{"compound": "V2WTiO8", "space_group": "Pm", "method": "GGA-PBE", "a-axis lattice constant [Å]": 4.686, "unit-cell parameter b [Å]": 2.918, "c lattice constant [Å]": 9.389, "volumetric mass density [g/cm³]": 5.971, "average nearest-neighbor distance [Å]": 1.921, "∠(a, c) of the conventional cell [°]": 91.02}
{"compound": "TaWSe4", "system": "sheet, +2% uniaxial strain in its plane, at right angles to a shortest lattice vector, other dimensions held", "method": "GGA-PBE", "DOS within ~0.2 eV of E_F [states/eV per atom]": 0.519, "E(ε) − E(0) [meV/atom]": 3.765, "uniaxial stress (tension positive) [N/m]": 1.884}
{"compound": "ordered Cd₀.₆₂₅Hg₀.₃₇₅Te", "space_group": "Pm, #6", "system": "Pm order with 33% unlike pairs", "method": "r²SCAN", "V/N [Å³ per atom]": 35.4}
{"compound": "LaYAl₂O₆", "space_group": "Imm2, #44", "system": "+1% biaxial strain in the (001) plane", "method": "GGA-PBE", "E(ε) − E(0) [meV/atom]": 2.213, "mean biaxial stress (tension positive) [GPa]": 3.506}
{"compound": "Co₃Al", "space_group": "Immm, #71", "method": "GGA-PBEsol", "remark": "doubtful: it includes the strain energy of another functional's geometry", "formation energy [eV/atom]": -0.18}
{"compound": "rutile MgF₂", "space_group": "P4₂/mnm, #136", "method": "HSE06@PBE", "theoretical min. direct gap [eV]": 9.055, "experiment": "optical gap 11.8 eV (single crystal, approximate one-photon absorption edge)"}
{"compound": "Sr₂HfTaO₆", "space_group": "I4/m, #87", "method": "MACE-MPA-0 (machine-learned potential)", "remark": "without LO-TO splitting", "top zone-centre optical mode [cm⁻¹]": 695}
{"compound": "Mg₃ZnS₃Se", "space_group": "Pmm2, #25", "system": "-3% biaxial strain in the (001) plane", "method": "GGA-PBEsol", "d_max from S to its first coordination shell [Å]": 2.439, "ε_zz (z normal to the (001) plane) [%]": 4.022}